Simulation summary

| Compound | Case | Functional | Remark | Result |
|---|---|---|---|---|
| bare amorphous HfO2 | etch step SOCl2(g) → Cl (on 1 Hf) + SOCl (on 1 Hf and 1 O), with the surface's O-Hf formed, and Hf-O parted (SOCl2 breaking its S-Cl bond), 1.19 nm² cell | r2SCAN+rVV10 | one patch of a glass that a learned potential made | Bader charge of the reacting Hf atom at the transition state 2.66 e; Bader charge of the reacting O atom at the transition state -1.22 e; Bader charge of the reacting S atom at the transition state 1.84 e; Bader charge of the reacting Cl atom at the transition state -0.38 e |
| initially uncovered monoclinic-phase WO₃ (001) facet following adsorption of 5.5 HBr per square nanometre | 1.08 nm² cell | r2SCAN+rVV10 | from a provisional projection | mean ICOHP of the intact W–O back bonds before modification, for surface W bonded to 1 Br of the added atoms -7.01 eV; post-modification mean ICOHP of surviving back bonds to O at surface W bonded to 1 added Br -7.10 eV |